Simulation summary

Al2O5W (space group P-1) | DFT (r2SCAN) | magnetic moment: 0.00 μB per atom
LaP2V (space group Cmm2) | r2SCAN+rVV10 | density: 5.05 g/cm³ | energy above competing phases: 71 meV/atom | cohesive energy: 5.37 eV/atom | states at Fermi level: 0.16 per eV per atom
Ge2Hf2NbTi (space group P-4m2) | DFT (r2SCAN) | volume: 17.9 Å³ per atom
Mo7B2 (space group C2/m) | DFT (r2SCAN) | volume: 13.5 Å³ per atom
copper(I) ferrite (CuFeO2) (space group I4_1/amd) | r2SCAN+U | shear modulus: 46 GPa | Young's modulus: 126 GPa
P12S42Sn6 (space group P1) | r2SCAN+rVV10 | formation energy: -0.33 eV per atom
Pd2CoSi (space group Pnma) | DFT (r2SCAN) | formation energy: -0.34 eV per atom
rutile molybdenum(IV) oxide (space group P4_2/mnm) | hybrid DFT (HSE06) | formation energy: -1.85 eV per atom; vs measured: formation enthalpy = -130 kcal/mol, or -1.879 eV/atom (tetragonal, TiO2 type, 298 K)
Cu3Sb4Ti3 (space group R-3m) | r2SCAN+rVV10 | magnetic moment: 0.00 μB per atom
Ba3Sb2 (space group I-42d) | r2SCAN+rVV10 | formation energy: -1.30 eV per atom; vs measured: Ba3Sb2 (phase not stated): formation enthalpy = -175 kcal/mol (298 K)
AlSe6Zr2 (space group P2_1/m) | r2SCAN+rVV10 | formation energy: -1.30 eV per atom
BCTh2(041) surface (space group Cmcm) | DFT (r2SCAN) | work function: 3.34 eV
As5CdCuSi3 (space group P6_3/mmc) | r2SCAN+rVV10 | magnetic moment: 0.00 μB per atom
PtHfIrO6 (space group Pmn21) | DFT (r2SCAN) (remark: the magnetic order is undecided) | largest atomic moment: 0.27 μB | magnetisation: 0.02 T | size of the spin polarisation at Fermi level: 5 % | lead of parallel spins over the best other order: 0.0 meV per magnetic atom
Al5Be4In4LiN20Si6 (space group Pc) | hybrid DFT (HSE06) | magnetic moment: 0.00 μB per atom
CoGeS3 (space group C222_1) | DFT (r2SCAN) | volume: 21.1 Å³ per atom
AlBaCdCuSe4(110) surface (space group I-4) | r2SCAN+rVV10 | surface energy: 0.60 J/m²
HfNi3O5 (space group Pmn2_1) | r2SCAN+U | density: 6.61 g/cm³ | energy above competing phases: 251 meV/atom
Al2Li3MnNbO7 (space group R3m) | r2SCAN+U | formation energy: -2.74 eV per atom
stannite copper cobalt germanium sulfide | DFT (r2SCAN) | shear modulus: 38 GPa | Young's modulus: 98 GPa
Cu2O2Sr(100) surface (space group I4_1/amd) | DFT (r2SCAN) | ionization energy: 3.79 eV
LiPb5MnTa6S13 (space group R3m) | DFT (r2SCAN) (remark: the magnetic order is undecided) | magnetic moment: 0.00 μB per atom
Bi2Sn3 (space group R-3m) | r2SCAN+rVV10 | volume: 30.4 Å³ per atom
In2GeO2 (space group P21/m) | DFT (r2SCAN) | density: 5.04 g/cm³ | energy above competing phases: 126 meV/atom | cohesive energy: 3.98 eV/atom